Computed values

formula	space group	case	method	remark	result
IrRh₂Si₂	No. 12	-	AM05	-	density of states within about 0.4 eV of the Fermi energy 0.250 states/eV per atom
Cu₃NiAl₈	No. 221	-	LDA	doubtful	density of states within about 0.4 eV of the Fermi energy 0.279 states/eV per atom
Ti₂V₄CN₅	No. 156	on the lattice of Ti2W4CN5	PBEsol	-	density of states within about 0.4 eV of the Fermi energy 0.549 states/eV per atom; near-E_F spin polarization 0.24 %; maximum local spin moment 0.476 Bohr magnetons
PtCu₅	No. 10	-	N12	-	density of states within about 0.4 eV of the Fermi energy 0.295 states/eV per atom